K2Ge3As3 (Pnnm)
functional: r2SCAN+rVV10 shifted to the HSE06 gap
theoretical absorption threshold measured from the band-gap energy: 0.08 eV
photon energy hν at the 10 per micron onset of direct absorption: 2.40 eV
coefficient of direct absorption for 589 nm light: 4.2 per μm
ideal solar cell efficiency for a 0.5 μm thick absorber with direct absorption only: 23.7 %